First-principles data

The removal of one surface atom as WF6(g) on F-covered W(100) at a coverage of 7.5 F atoms/nm², starting from the clean surface (0.80 nm² surface cell) was studied in r²SCAN+rVV10 (remark: not checked against measurements; an upper bound; r2SCAN+rVV10's magnetism here may be an artefact), where its removal energy at the easiest site found, with any ligands taken from the surface equals 9.42 eV.
The band of the Hf-O stretch of OH bonded to Hf (mixed with the Zr-O stretch of O bonded to Hf and Zr; one mode per cell) at the reacting site after the step Hf-O-H* + ZrCl4 → Hf-O-ZrCl3* + HCl (earlier: HfCl4 binds at O-H and loses Cl as HCl, then H2O replaces the grafted group's Cl with OH, releasing HCl (three times)) on α-cristobalite SiO2(101) with 4.9 single silanols per nm² (1.6 nm² cell) was studied in rev-vdW-DF2 (remark: not checked against measurements; the product may have lower forms; less sure, as it couples to atoms that were held), where its IR intensity per cell with the field normal to the surface equals 4.2 km/mol.
Within r²SCAN on r²SCAN+rVV10 geometries, the reaction Si-O + HBr → Si-Br + H-O of one molecule with one Si-O bond in amorphous SiOCN with 11% H (modelled as Si40O40N18C10H14) (at one 1.64 Å bond picked as typical, with the attacked Si bonded to 2 O and 2 C, and the leaving O to 2 Si at an angle of 120° to the bond) (remark: the same calculation in r2SCAN+rVV10 missed its lab check on reaction energies; the glass is a bond-switching model) is found to have an E(product) − E(empty glass) − E(free molecule) of 2.13 eV.
Within r²SCAN on HSE06 geometries, B on Mg's site next to B on Mg's site in MgO (Fm-3m) (charge -1, spin 1/2, about C2v symmetry, nucleus: Mg with 6 O at 1.91 to 2.14 Å, 4.4 Å from the atom with the most spin, mean of 2 alike) is found to have a ²⁵Mg NQCC of -14.7 MHz and a spin-up minus spin-down electron count in the atom's Voronoi cell of 0.007 electrons.